TiN (100), bare, reaction Ru(chd)(CO)3 → Ru(chd)(CO)2* + CO* (Ru(chd)(CO)3 = tricarbonyl(1,3-cyclohexadiene)ruthenium), supercell area 1.16 nm², p$_{gas}$ = 10 Pa
functional: transition-state theory on optB88-vdW//r²SCAN+rVV10
remark: r2SCAN+rVV10 missed its lab check on sticking probabilities
Arrhenius activation energy of the reaction from the adsorbed state (250 °C): 0.58 eV
log10 of the rate constant of the reaction from the adsorbed state in s⁻¹ (250 °C): 8.1
log10 of the reverse rate constant in s⁻¹ (250 °C): 6.4
log10 of the forward rate per site in s⁻¹, ignoring the reverse reaction (250 °C): 3.9

amorphous MoO3 with 4.1 OH per nm² (a model of molybdenum's native oxide), reaction O-H* + Hf(NMe2)4 → O-Hf(NMe2)3* + HNMe2 (Hf(NMe2)4 = tetrakis(dimethylamido)hafnium) at a full inhibitor layer of ethanol (bound by EtOH + OH* → C2H5O* + H2O; 3.4 per nm²), less one molecule per cell,, 1.46 nm² cell, gas at 10 Pa
functional: transition-state theory on rev-vdW-DF2//r²SCAN+rVV10
remark: not checked against measurements; a structure isn't fully relaxed; from a constrained structure, not a true saddle; its electronic state is in doubt; may be too low, as electrons probably enter the slab's coarsely sampled conduction band; one patch of a glass that a learned potential made; the true top may be higher; with estimated vibrations
Arrhenius activation energy of the reaction from the adsorbed state (250 °C): 0.20 eV
log10 of the rate constant of the reaction from the adsorbed state in s⁻¹ (250 °C): 11.2

bare (001) face of TiSi$_2$ in the C54 structure (Strukturbericht notation), reaction [C2H3O2]* + Ru(tmm)(CO)3 → [C2H3O2]Ru(tmm)(CO)2* + CO (Ru(tmm)(CO)3 = tricarbonyl(trimethylenemethane)ruthenium) at a full inhibitor layer of acetic acid (bound by AcOH → C2H3O2* + H*; 3.2 per nm²), less one molecule per cell,, supercell area 1.57 nm², p$_{gas}$ = 10 Pa
functional: transition-state theory on rev-vdW-DF2//r²SCAN+rVV10
remark: not checked against measurements; an unconfirmed saddle; its electronic state is in doubt; the slab has a lower form; with estimated vibrations
Arrhenius activation energy of the reaction from the adsorbed state (250 °C): 1.17 eV
log10 of the rate constant of the reaction from the adsorbed state in s⁻¹ (250 °C): 1.8

bare ruthenium(0001), reaction Ru(EtCp)2 → C14H17Ru* + H* (by C-H scission; Ru(EtCp)2 = bis(ethylcyclopentadienyl)ruthenium) at a full inhibitor layer of butylamine (bound by BuNH2 → C4H10N* + ½ H2; 2.5 per nm²), less one molecule per cell,, supercell area 1.57 nm², p$_{gas}$ = 10 Pa
functional: transition-state theory on rev-vdW-DF2//r²SCAN+rVV10
remark: not checked against measurements; a higher saddle may lie on the way; an unconfirmed saddle; the inhibitors move aside, over an unknown barrier; with estimated vibrations
Arrhenius activation energy of the reaction from the adsorbed state (250 °C): 0.13 eV
log10 of the rate constant of the reaction from the adsorbed state in s⁻¹ (250 °C): 11.8
log10 of the reverse rate constant in s⁻¹ (250 °C): -0.1
log10 of the reaction probability per collision (250 °C): 0.0

a-SiO$_2$ (4.1 OH/nm²), reaction O-H* + TiCl4 → O-TiCl3* + HCl at a full inhibitor layer of acetic acid (bound by AcOH + OH* → C2H3O2* + H2O; 3.4 per nm²), supercell area 1.45 nm², p$_{gas}$ = 10 Pa
functional: transition-state theory on HSE06-D3(BJ)//r²SCAN+rVV10
remark: not checked against measurements; one patch of a glass that a learned potential made; the slab has a lower form; with estimated vibrations
Arrhenius activation energy of the reaction from the adsorbed state (250 °C): 1.51 eV
log10 of the rate constant of the reaction from the adsorbed state in s⁻¹ (250 °C): -1.5
log10 of the reverse rate constant in s⁻¹ (250 °C): 6.0
log10 of the reaction probability per collision (250 °C): -10.8

bare copper(111), reaction Ru(EtCp)2 → C14H17Ru* + H* (by C-H scission; Ru(EtCp)2 = bis(ethylcyclopentadienyl)ruthenium) at a full inhibitor layer of pyridine (bound by pyridine → C5H4N* + ½ H2; 4.7 per nm²), supercell area 1.48 nm², p$_{gas}$ = 10 Pa
functional: transition-state theory on optB88-vdW//r²SCAN+rVV10
remark: not checked against measurements; the inhibitors move aside, over an unknown barrier; with estimated vibrations
Arrhenius activation energy of the reaction from the adsorbed state (250 °C): 2.50 eV
log10 of the rate constant of the reaction from the adsorbed state in s⁻¹ (250 °C): -10.3
log10 of the reverse rate constant in s⁻¹ (250 °C): 9.1
log10 of the reaction probability per collision (250 °C): -22.3

bare cobalt(0001), reaction [C2H3O2]* + MoCl5 → Cl* + [C2H3O2]MoCl4* at a full inhibitor layer of acetic acid (bound by AcOH → C2H3O2* + ½ H2; 6.8 per nm²), supercell area 1.47 nm², p$_{gas}$ = 10 Pa
functional: transition-state theory on r²SCAN+rVV10
remark: not checked against measurements; an unconfirmed saddle; each molecule is taken to wait as the bound ion; the adsorbed precursor is ionized, so this holds only at about one per cell; with estimated vibrations
Arrhenius activation energy of the reaction from the adsorbed state (400 °C): 1.87 eV
log10 of the prefactor of the reaction from the adsorbed state in s⁻¹ (400 °C): 12.1
log10 of the rate constant of the reaction from the adsorbed state in s⁻¹ (400 °C): -1.9
log10 of the forward rate per site in s⁻¹, ignoring the reverse reaction (400 °C): -2.4

amorphous HfO2 with 6.7 OH per nm², reaction [C4H10O3P]H* + Hf(NMe2)4 → [C4H10O3P]Hf(NMe2)3* + HNMe2 (Hf(NMe2)4 = tetrakis(dimethylamido)hafnium) at a full inhibitor layer of butylphosphonic acid (bound by BuPO3H2 + OH* → PC4H10O3* + H2O; 3.3 per nm²), 1.19 nm² cell, gas at 10 Pa
functional: transition-state theory on r²SCAN+rVV10
remark: not checked against measurements; from a constrained structure, not a true saddle; one patch of a glass that a learned potential made; the top may be a constrained point on the way into the layer; with estimated vibrations
Arrhenius activation energy of the reaction from the adsorbed state (250 °C): 0.35 eV
log10 of the prefactor of the reaction from the adsorbed state in s⁻¹ (250 °C): 7.5
log10 of the rate constant of the reaction from the adsorbed state in s⁻¹ (250 °C): 4.1
log10 of the reverse rate constant in s⁻¹ (250 °C): 4.6
log10 of the reaction probability per collision (250 °C): -8.5